Computed values

Q: What does DFT-PBEsol give for the (11-20) surface of SrBi2O6 (space group P-31m) (8.4 Å film)?
A: The surface energy is 1.02 J/m2.

Task: estimate the WC result for AuKS$_{3}$(001) (space group #15) (slab thickness = 13.8 Å).
Answer: theoretical band gap 1.82 eV

Task: estimate the DFT-HSE06 result for GaRuZrSc (space group #99) (remark: doubtful: it includes the strain energy of another functional's geometry).
Answer: energy of formation -0.76 eV/atom

Task: estimate the DFT-r2SCAN result for W substituting for Bi in Bi2Ge3O9 (space group P63/m) (1 in 4).
Answer: substitution energy 2.26 eV

Q: What does DFT-HSE06 give for H$_{4}$MnSOCl$_{2}$ (space group #5)?
A: The theoretical band gap is 4.59 eV.

Task: estimate the DFT-r2SCAN result for Sr$_{4}$Rb$_{3}$CsSb$_{4}$ (space group #107).
Answer: transverse speed of sound in a polycrystal 1.399 km/s and elastic Debye temperature 129.3 K

Task: estimate the DFT-r2SCAN result for Zn-site Mn in LiNbO3-type zinc metatitanate (space group #161) (25% Mn-doped).
Answer: lattice constant a 5.115 Å, lattice constant c 13.76 Å, mean distance from the doped site to its 6 nearest neighbours 2.160 Å and change in volume per atom 0.957 %

Task: estimate the DFT-HSE06 result for the (100) surface of SrMg2Zn2 (space group I4/mmm) (6.6 Å film).
Answer: density of states within about 0.2 eV of the Fermi level 0.536 states/eV per atom

Q: What does PBE0-1/3 give for SnCd$_{9}$Se$_{8}$ (space group #8) (pair in the close arrangement)?
A: The theoretical widest gap near the Fermi level is 1.453 eV and the theoretical gap between filled and empty levels is 1.453 eV.

Task: estimate the DFT-r2SCAN result for Co$_{2}$Ir$_{3}$Ru$_{2}$ (space group #12).
Answer: volume 13.2 Å³/atom

Q: What does DFT-r2SCAN give for the (001) surface of K2TeBr4I2 (space group C2/m) (6.4 Å film)?
A: The electron affinity is 3.95 eV.

Q: What does DFT (LDA) give for a neutral vacant As site in Cd$_{3}$AsI$_{3}$ (space group #6) (simulation box of 28 atoms) (remark: doubtful)?
A: The net spin moment of the cell is 0.325 μB and the largest spin moment on one atom is 0.071 μB.